{"compound": "lone Ta adatom at a square-microfaceted A step on Pd(111)", "method": "transition-state theory on r²SCAN+rVV10 with PBEsol's prefactor", "remark": "this method missed its lab check on barriers; the adatom is metastable, as it's lower once it enters or rearranges the surface; the program warned about an electronic state; the slab's magnetism may be an artefact", "single-path rate of adatom descent at the step via the hopping mechanism at 25 °C [s⁻¹]": 2.2e-19, "single-path rate of adatom descent at the step via the hopping mechanism at 100 °C [s⁻¹]": 3.7e-13, "single-path rate of adatom descent at the step via the hopping mechanism at 250 °C [s⁻¹]": 4.6e-06, "single-path rate of adatom descent at the step via the hopping mechanism at 400 °C [s⁻¹]": 0.039}